Calculated properties

Calculations on Mg3RhPt2In3 intermetallic [P-62m] with PBEsol yield an incompressibility of 94 GPa. Calculations on Rh3Pb intermetallic [Fmmm] with HSE06 yield an incompressibility of 212 GPa. Calculations on InGaAl8N10 [P4/m] with PET-OMat-S (machine-learned potential) yield an incompressibility of 222 GPa. With PBEsol, we obtain for RbMgIrCl6 [P312] an incompressibility of 20 GPa.